vdW-DF3-opt1 run on Pt₅Cu (C2/m), (110) facet, 10.7 Å film (remark: doubtful: it includes the strain energy of another functional's geometry) finished: surface energy = 2.20 J/m²
MACE-MPA-0 (machine-learned potential) run on Sc₄PtIn₃ (P4/mmm), (110) facet, 6.8 Å film finished: surface energy = 0.99 J/m²
PET-OMat-S (machine-learned potential) run on V₅Se₂S₂ (C2/m), (001) facet, 12.9 Å film finished: surface energy = 0.49 J/m²
hybrid DFT (HSE06) run on Sc3Co2Pd (P4/mmm), (110) surface, 6.7 Å film (remark: doubtful: it includes the strain energy of another functional's geometry) finished: surface energy = 1.62 J/m²
DFT (r2SCAN) run on NbCoAl (Pnma), (100) facet, 12.1 Å film finished: surface energy = 2.54 J/m²
AM05 run on Ti₂In₂N (R3̄m), (112̄0) facet, 10.9 Å film (remark: doubtful: it includes the strain energy of another functional's geometry) finished: surface energy = 1.45 J/m²
HSEsol run on HfCoNiIn (F4̄3m), (110) facet, 4.4 Å film (remark: doubtful: it includes the strain energy of another functional's geometry) finished: surface energy = 2.14 J/m²
hybrid DFT (HSE06) run on Y₄Ag₃Zn (P4/mmm), (110) facet, 5.0 Å film (remark: doubtful: it includes the strain energy of another functional's geometry) finished: surface energy = 1.09 J/m²